Simulation summary

crystal & symmetry & system & theory & ionization energy [eV] \\
\hline
AgHS & Aem2, orthorhombic & 2D sheet, 2-layer & MGGAC & 5.72 \\